Crystal & Space group & Case & Functional & Result \\
\hline
tetragonal AlZnCo$_2$Rh$_2$Ti$_2$ & P$\bar{4}$m2, tetragonal & P$\bar{4}$m2 chemical order, 100% hetero-pairs & DFT-LDA & density of states N(E) averaged over approximately E$_F$ ± 0.4 eV 0.619 states/eV per atom \\
triclinic HgZn$_5$Se$_6$ & P1, triclinic & - & r²SCANh & strong-absorption onset (α = 10 μm⁻¹) 2.912 eV; R(589 nm) 27.68 %; refractive index at 589 nm 3.212; 589 nm extinction coefficient 0.160; refractive index at 193 nm 2.126; 193 nm extinction coefficient 2.220 \\
monoclinic TiZrS$_4$ & C2/m, monoclinic & - & r²SCAN+D3(BJ) & volume 20.9 Å^3/atom \\
monoclinic Re$_2$S$_2$SeTe & Pm, monoclinic & - & HSE06 hybrid DFT & density of states N(E) averaged over approximately E$_F$ ± 0.2 eV 0.244 states/eV per atom \\